Simulation summary

* La5SrTe8 in #82: r2SCAN+rVV10 5d orbital population per La atom (occupied states) 2.0, 4f orbital population per La atom (occupied states) 0.2, centroid of the occupied La 4f PDOS (EF = 0) -2.69 eV, 5s orbital population per Te atom (occupied states) 1.7, centroid of the occupied Te 5s PDOS (EF = 0) -12.13 eV, 5p orbital population per Te atom (occupied states) 4.6
* Bi2PtSe in #166: r2SCAN+rVV10 4p orbital population per Se atom (occupied states) 4.4, centroid of the occupied Se 4p PDOS (EF = 0) -2.98 eV
* Ga3Pt5 in #65: r2SCAN meta-GGA 5d orbital population per Pt atom (occupied states) 9.0, centroid of the occupied Pt 5d PDOS (EF = 0) -3.91 eV, 4s orbital population per Ga atom (occupied states) 1.1, centroid of the occupied Ga 4s PDOS (EF = 0) -7.93 eV, 4p orbital population per Ga atom (occupied states) 2.2, centroid of the occupied Ga 4p PDOS (EF = 0) -5.27 eV
* Al3Cu2NiTiSc2 in #38: r2SCAN meta-GGA 3d orbital population per Cu atom (occupied states) 9.6, centroid of the occupied Cu 3d PDOS (EF = 0) -3.64 eV, 3p orbital population per Al atom (occupied states) 2.6, centroid of the occupied Al 3p PDOS (EF = 0) -2.86 eV
* Rh6Nb5Ti in #71: r2SCAN meta-GGA 3d orbital population per Ti atom (occupied states) 2.7, centroid of the occupied Ti 3d PDOS (EF = 0) -3.00 eV, 4d orbital population per Nb atom (occupied states) 4.1, centroid of the occupied Nb 4d PDOS (EF = 0) -2.82 eV, 4d orbital population per Rh atom (occupied states) 8.2, centroid of the occupied Rh 4d PDOS (EF = 0) -3.44 eV
* Ca2Ag5Ga2 in P4/mmm: r2SCAN meta-GGA 4d orbital population per Ag atom (occupied states) 9.8, centroid of the occupied Ag 4d PDOS (EF = 0) -5.16 eV, 4s orbital population per Ga atom (occupied states) 1.4, centroid of the occupied Ga 4s PDOS (EF = 0) -6.70 eV, 4p orbital population per Ga atom (occupied states) 2.8, centroid of the occupied Ga 4p PDOS (EF = 0) -2.69 eV
* HgCd2Se2S in Cmc21: r2SCAN+rVV10 5d orbital population per Hg atom (occupied states) 10, occupied Hg 5d band centre relative to the VBM -6.29 eV, 4d orbital population per Cd atom (occupied states) 10, occupied Cd 4d band centre relative to the VBM -7.93 eV, 4p orbital population per Se atom (occupied states) 5.1, occupied Se 4p band centre relative to the VBM -2.06 eV
* C3H5F5N2Ti in #2: r2SCAN+rVV10 1s orbital population per H atom (occupied states) 0.6, occupied H 1s band centre relative to the VBM -7.15 eV, 2p orbital population per F atom (occupied states) 5.5, occupied F 2p band centre relative to the VBM -3.92 eV
* Al5Au3Ca2 in #36: r2SCAN meta-GGA 5d orbital population per Au atom (occupied states) 9.6, centroid of the occupied Au 5d PDOS (EF = 0) -5.65 eV, 3p orbital population per Al atom (occupied states) 2.5, centroid of the occupied Al 3p PDOS (EF = 0) -3.18 eV
* YMn6Sn6 in P6/mmm: r2SCAN meta-GGA 5p orbital population per Sn atom (occupied states) 3.0, centroid of the occupied Sn 5p PDOS (EF = 0) -3.26 eV
* La3Cu3Sb4 in I-43d: r2SCAN meta-GGA 5d orbital population per La atom (occupied states) 2.2, occupied La 5d band centre relative to the VBM -2.59 eV, 4f orbital population per La atom (occupied states) 0.2, occupied La 4f band centre relative to the VBM -1.60 eV, 3d orbital population per Cu atom (occupied states) 9.7, occupied Cu 3d band centre relative to the VBM -3.20 eV
* BaMnMoO6 in P312: r2SCAN+U 2p orbital population per O atom (occupied states) 4.9, occupied O 2p band centre relative to the VBM -2.38 eV
* Ba2TlSbO6 in #225: r2SCAN meta-GGA 6s orbital population per Tl atom (occupied states) 0.7, occupied Tl 6s band centre relative to the VBM -5.99 eV, 6p orbital population per Tl atom (occupied states) 0.8, occupied Tl 6p band centre relative to the VBM -3.49 eV, 5p orbital population per Ba atom (occupied states) 5.9, occupied Ba 5p band centre relative to the VBM -10.53 eV
* Ni3ScSi2 in #12: r2SCAN meta-GGA 3d orbital population per Sc atom (occupied states) 1.9, centroid of the occupied Sc 3d PDOS (EF = 0) -2.42 eV, 3d orbital population per Ni atom (occupied states) 8.9, centroid of the occupied Ni 3d PDOS (EF = 0) -2.48 eV, 3p orbital population per Si atom (occupied states) 3.2, centroid of the occupied Si 3p PDOS (EF = 0) -4.00 eV
* BaCdScF7 in Cmcm: r2SCAN meta-GGA 2p orbital population per F atom (occupied states) 5.7, occupied F 2p band centre relative to the VBM -1.66 eV
* PbAg4P10 in #160: r2SCAN meta-GGA 4d orbital population per Ag atom (occupied states) 9.8, occupied Ag 4d band centre relative to the VBM -4.53 eV, 6s orbital population per Pb atom (occupied states) 1.9, occupied Pb 6s band centre relative to the VBM -8.14 eV, 6p orbital population per Pb atom (occupied states) 2.0, occupied Pb 6p band centre relative to the VBM -3.10 eV
* Zn2Pt2Sr in #139: r2SCAN meta-GGA 5d orbital population per Pt atom (occupied states) 9.4, centroid of the occupied Pt 5d PDOS (EF = 0) -3.06 eV, 3d orbital population per Zn atom (occupied states) 10, centroid of the occupied Zn 3d PDOS (EF = 0) -7.25 eV
* LaO4N in #59: r2SCAN meta-GGA 5d orbital population per La atom (occupied states) 1.1, occupied La 5d band centre relative to the VBM -2.20 eV, 4f orbital population per La atom (occupied states) 0.2, occupied La 4f band centre relative to the VBM -1.03 eV, 2p orbital population per N atom (occupied states) 1.8, occupied N 2p band centre relative to the VBM -8.36 eV
* Na2LaNdSe4 in P2/m: r2SCAN+rVV10 5d orbital population per La atom (occupied states) 1.8, 4f orbital population per La atom (occupied states) 0.2, occupied La 4f band centre relative to the VBM -0.80 eV, 5d orbital population per Nd atom (occupied states) 1.8, 4p orbital population per Se atom (occupied states) 4.9, occupied Se 4p band centre relative to the VBM -1.33 eV
* Pt2PdSc3 in #164: r2SCAN meta-GGA 3d orbital population per Sc atom (occupied states) 1.8, centroid of the occupied Sc 3d PDOS (EF = 0) -2.89 eV, 4d orbital population per Pd atom (occupied states) 9.3, centroid of the occupied Pd 4d PDOS (EF = 0) -3.60 eV, 5d orbital population per Pt atom (occupied states) 9.0, centroid of the occupied Pt 5d PDOS (EF = 0) -3.90 eV
* In2ZnPt2PdTi3 in #38: r2SCAN meta-GGA 3d orbital population per Ti atom (occupied states) 2.9, centroid of the occupied Ti 3d PDOS (EF = 0) -1.88 eV, 4d orbital population per Pd atom (occupied states) 9.3, centroid of the occupied Pd 4d PDOS (EF = 0) -3.71 eV, 5d orbital population per Pt atom (occupied states) 8.9, centroid of the occupied Pt 5d PDOS (EF = 0) -3.98 eV
* SnTiCrO6 in #102: r2SCAN+U 3d orbital population per Cr atom (occupied states) 3.9, occupied Cr 3d band centre relative to the VBM -3.13 eV, 3d orbital population per Ti atom (occupied states) 1.8, occupied Ti 3d band centre relative to the VBM -3.78 eV, 5s orbital population per Sn atom (occupied states) 0.6, occupied Sn 5s band centre relative to the VBM -7.00 eV
* FeCoCa2O6 in #2: r2SCAN+U 3d orbital population per Co atom (occupied states) 6.8, centroid of the occupied Co 3d PDOS (EF = 0) -5.28 eV, 3d orbital population per Fe atom (occupied states) 5.6, centroid of the occupied Fe 3d PDOS (EF = 0) -6.03 eV, 2p orbital population per O atom (occupied states) 5.1, centroid of the occupied O 2p PDOS (EF = 0) -2.84 eV
* LaGaC in C2/m: r2SCAN meta-GGA 4p orbital population per Ga atom (occupied states) 2.2, centroid of the occupied Ga 4p PDOS (EF = 0) -2.51 eV, 2p orbital population per C atom (occupied states) 2.9, centroid of the occupied C 2p PDOS (EF = 0) -4.42 eV
* MnLi3Sb4O12 in #1: r2SCAN+U 2p orbital population per O atom (occupied states) 5.0, centroid of the occupied O 2p PDOS (EF = 0) -5.57 eV
* K3PO4·7H2O in #4: r2SCAN meta-GGA 2p orbital population per O atom (occupied states) 5.1, occupied O 2p band centre relative to the VBM -2.98 eV
* C3H7CoNO7 in #19: r2SCAN+U+rVV10 2p orbital population per C atom (occupied states) 1.9, occupied C 2p band centre relative to the VBM -6.57 eV, 2p orbital population per O atom (occupied states) 4.7, occupied O 2p band centre relative to the VBM -3.92 eV
* AuCu7Pd4 in #164: r2SCAN meta-GGA 4d orbital population per Pd atom (occupied states) 9.5, centroid of the occupied Pd 4d PDOS (EF = 0) -2.72 eV, 3d orbital population per Cu atom (occupied states) 9.8, centroid of the occupied Cu 3d PDOS (EF = 0) -2.44 eV, 5d orbital population per Au atom (occupied states) 9.7, centroid of the occupied Au 5d PDOS (EF = 0) -4.79 eV
* CuNiCa2 in #11: r2SCAN meta-GGA 3d orbital population per Ni atom (occupied states) 9.1, centroid of the occupied Ni 3d PDOS (EF = 0) -1.27 eV, 3d orbital population per Cu atom (occupied states) 9.8, centroid of the occupied Cu 3d PDOS (EF = 0) -3.08 eV
* AgRhLa3 in #2: r2SCAN meta-GGA 5d orbital population per La atom (occupied states) 2.2, centroid of the occupied La 5d PDOS (EF = 0) -1.65 eV, 4f orbital population per La atom (occupied states) 0.2, centroid of the occupied La 4f PDOS (EF = 0) -1.84 eV, 4d orbital population per Rh atom (occupied states) 8.2, centroid of the occupied Rh 4d PDOS (EF = 0) -2.86 eV
* YRhC2 in Amm2: r2SCAN meta-GGA 4d orbital population per Y atom (occupied states) 1.8, centroid of the occupied Y 4d PDOS (EF = 0) -3.71 eV, 4d orbital population per Rh atom (occupied states) 8.1, centroid of the occupied Rh 4d PDOS (EF = 0) -2.96 eV, 2p orbital population per C atom (occupied states) 3.2, centroid of the occupied C 2p PDOS (EF = 0) -5.34 eV
* Al9Ca2Sr in #166: r2SCAN meta-GGA 3p orbital population per Al atom (occupied states) 2.4, centroid of the occupied Al 3p PDOS (EF = 0) -3.28 eV